First-principles data

- Li₂RaGeSe₄ (I-42m), (100) surface, d_slab = 3.5 Å: PBEsol electron affinity (EA) 3.8 eV
- Mo₃InS₃ (P6₃/m), (0001) surface, d_slab = 4.4 Å: r2SCAN work function φ 4.6 eV
- Mg₅Ga₂ (C2/c), (001) surface, d_slab = 11.3 Å: MGGAC density of states N(E) averaged over approximately E_F ± 0.2 eV 0.318 states/eV per atom
- HfPdTe4 (P-3m1), Cl substituting for Te (next to 3 Pd), 1 in 16: HSE06 density of states N(E) averaged over approximately E_F ± 0.4 eV 0.257 states/eV per atom
- FePdSb₄ (P2₁/c), (001) surface, d_slab = 12.8 Å: PBEsol density of states N(E) averaged over approximately E_F ± 0.2 eV 0.547 states/eV per atom
- Rh₂Al₅ (P6₃/mmc), point defect Ti_{Rh} (12-fold site), sublattice concentration 1/8: r2SCAN-L (remark: doubtful: it includes the strain energy of another functional's geometry) energy of substitution 2.6 eV
- Nb₈Mn₅Fe₃ (Pm-3m): HISS density of states N(E) averaged over approximately E_F ± 0.4 eV 0.375 states/eV per atom, DOS spin polarization near E_F 31.42 %, largest local magnetic moment (spin contribution) 2.466 μ_B
- Co₂ZnAl₃ (P4/mmm), (110) surface, d_slab = 8.1 Å: r2SCAN surface energy σ 1.6 J/m2
- trigonal Se (P3₁21), point defect Ag_{Se}, 3.7% Ag substitution: vdW-DF2 computed energy gap between occupied and unoccupied states 0.000 eV
- Ag₂SO₃ (P2₁/c), (001) surface, d_slab = 4.7 Å: mTASK ionization potential (IP) 5.4 eV
- ordered Hf₀.₂₅Zr₀.₅Ti₀.₂₅Te₂ (P2/m), freestanding sheet, layer number N = 1: r2SCAN+SOC (remark: doubtful) density of states N(E) averaged over approximately E_F ± 0.2 eV 0.223 states/eV per atom
- rock-salt ZrN (Fm-3m), point defect Ru_{Zr}, 12.5% Ru substitution: LDA density of states N(E) averaged over approximately E_F ± 0.4 eV 0.380 states/eV per atom
- Co₃Ni₂Cu₅ (P3m1): HSE06 (remark: doubtful: the cell isn't fully relaxed) density of states N(E) averaged over approximately E_F ± 0.4 eV 0.372 states/eV per atom, DOS spin polarization near E_F -37.68 %, largest local magnetic moment (spin contribution) 2.178 μ_B
- ordered AlP₀.₈₇₅As₀.₁₂₅ (Amm2), point defect Ga_{Al} (site 6 of 6), sublattice concentration 1/16: LDA (remark: doubtful: it includes the strain energy of another functional's geometry) energy of substitution 0.4 eV
- rhombohedral GeTe, point defect Rh_{Ge}, sublattice concentration 1/16: HSE06 (remark: doubtful: it includes the strain energy of another functional's geometry) energy of substitution 0.1 eV
- Ca₃Ga₂Ge₂ (Immm): PET-OMat-S (machine-learned potential) E_f -0.6 eV/atom
- RhZn2Ga (P63/mmc), (0001) surface, 11.9 Å film: HSE06 density of states N(E) averaged over approximately E_F ± 0.2 eV 0.421 states/eV per atom
- ZrI₂, point defect Br_{I} (site 1 of 2) in a sheet, sublattice concentration 1/24: HSE06 electron affinity (EA) 3.6 eV
- HfVGe (Fmmm): PBEsol (remark: doubtful: it relaxed to a cell whose proportions differ from the given one's by over 8%) density of states N(E) averaged over approximately E_F ± 0.4 eV 0.576 states/eV per atom
- Mn5Fe2Ni3 (Cmmm): r2SCAN (remark: doubtful: this method may have relaxed the cell to another structure than the given one) density of states N(E) averaged over approximately E_F ± 0.2 eV 0.326 states/eV per atom, DOS spin polarization near E_F -10.65 %, modulus of rigidity (Hill average) 83.64 GPa, VRH-averaged elastic modulus E 208.9 GPa, largest local magnetic moment (spin contribution) 3.776 μ_B
- CsCuCdSe₂ (Cmme): vdW-DF2 electron effective mass 0.26 m₀
- Ru₂IrSi₃ (P4/mmm), neutral point defect Vac_{Ru}, 24-site supercell: TPSS density of states N(E) averaged over approximately E_F ± 0.4 eV 0.386 states/eV per atom
- Ca3IrIn3Ge2 (P-62m), (10-10) surface, 12.6 Å film: r2SCAN average nearest-neighbor distance 2.862 Å, film thickness (nucleus to nucleus) 11.50 Å, closest atom–atom distance 2.763 Å
- PbMn₂O₆ (P-31m): CHGNet 0.3.0 (machine-learned potential) (remark: not the ground state) bulk elastic modulus 125 GPa